{"formula": "initially bare Cu(111), after adsorbing 18.2 Br per nm²", "case": "0.66 nm² cell", "xc": "r2SCAN+rVV10", "remark": "a lower structure may exist; a rebuilt layer, which a real surface needn't reach; from a provisional projection", "mean ICOHP per Br-Cu bond, added Br with 3 Cu neighbors [eV]": -1.30, "⟨ICOBI⟩(Br–Cu), added Br, CN_Cu = 3": 0.19}